{"formula": "cubic RhSn2", "sg": "Fm-3m, No. 225", "xc": "HISS", "bulk modulus [GPa]": 125}
{"formula": "rhombohedral Cs3NbSe3Te", "sg": "R3m, No. 160", "xc": "MACE-MPA-0 (machine-learned potential)", "bulk modulus [GPa]": 12}
{"formula": "tetragonal Sc4Ti4Si3Ge", "sg": "I4mm, No. 107", "xc": "PET-OMat-S (machine-learned potential)", "bulk modulus [GPa]": 96}
{"formula": "tetragonal Al2CO", "sg": "P-4m2, No. 115", "xc": "DFT-PBEsol", "bulk modulus [GPa]": 156}
{"formula": "monoclinic In3AlAs3Sb", "sg": "Pm, No. 6", "xc": "DFT (LDA)", "bulk modulus [GPa]": 58}
{"formula": "tetragonal Li2BeSiTe4", "sg": "I-4, No. 82", "xc": "HISS", "bulk modulus [GPa]": 35}
{"formula": "monoclinic Mg4Ag5PdSn2", "sg": "Cm, No. 8", "xc": "PET-MAD-S 1.6 (machine-learned potential)", "bulk modulus [GPa]": 73}
{"formula": "AgLaCuGa2", "sg": "I-4m2", "xc": "MACE-MPA-0 (machine-learned potential)", "bulk modulus [GPa]": 70}
{"formula": "trigonal LaYGa2Ge2", "sg": "P-3m1, No. 164", "xc": "PET-OMat-S (machine-learned potential)", "remark": "doubtful: this method may have relaxed the cell to another structure than the given one", "bulk modulus [GPa]": 61}
{"formula": "rhombohedral K2PbGeBr6", "sg": "R3, No. 146", "xc": "DFT-PBEsol", "bulk modulus [GPa]": 22}
{"formula": "cubic SnPtGe", "sg": "F-43m, No. 216", "xc": "DFT-PBEsol", "bulk modulus [GPa]": 117}
{"formula": "MgZrZn6", "sg": "P4/mmm", "xc": "DFT-PBEsol", "bulk modulus [GPa]": 86}
{"formula": "rhombohedral B2NP", "sg": "R3m, No. 160", "xc": "GFN1-xTB (tight binding)", "bulk modulus [GPa]": 220}
{"formula": "cubic Ba2TiTaO6", "sg": "Fm-3m, No. 225", "xc": "MACE-MPA-0 (machine-learned potential)", "bulk modulus [GPa]": 154}
{"formula": "rhombohedral Sn3SiO8", "sg": "R-3, No. 148", "xc": "rigid-ion Morse (force field)", "bulk modulus [GPa]": 248}
{"formula": "SrMn2Cl6", "sg": "P-31m", "xc": "DFT-PBEsol", "bulk modulus [GPa]": 37}